Calculated properties

| Formula | Symmetry | Method | Shortest In–neighbor distance in the first coordination shell [angstrom] | Longest center-to-vertex distance in the In coordination polyhedron [angstrom] |
|---|---|---|---|---|
| Sr4Ni3PdIn4 intermetallic | Pm | r²SCAN | 2.685 | 2.894 |
| ordered In0.75Ga0.25S | Cm | r²SCAN+D3(BJ) | 2.492 | 2.768 |
| Bi2YInO6 | Pc | r²SCAN | 2.157 | 2.274 |
| InB3P3As | Cm | r²SCAN | 2.373 | 2.440 |
| silver tin indium telluride (AgSn2InTe4) | P2/m | r²SCAN | 3.054 | 3.076 |
| InGa3N3Sb | Cm | r²SCAN | 2.160 | 2.486 |
| sodium indium arsenide (NaInAs) | C2/m | GGA-PBEsol | 2.704 | 2.862 |
| In4GaAlAs6 | Cm | r²SCAN | 2.622 | 2.634 |
| Hf5TiRh8In2 intermetallic | P2/m | r²SCAN | 2.805 | 3.293 |